Computed values

## α-cristobalite SiO$_2$(101) surface with 4.9 single silanol groups per nm², band of the bend of OH bonded to Si (mixed with the Si-O stretch of OH bonded to Si; the lower in wavenumber of 2 such; 3 modes per cell) at the reacting site after the step O-H* + Hf(OiPr)4 → O-Hf(OiPr)3* + iPrOH, 1.6 nm² cell
rev-vdW-DF2 results
remark: such values missed their lab check in r2SCAN+rVV10; the product may have lower forms
intensity-weighted band center in the harmonic approximation: 869 1/cm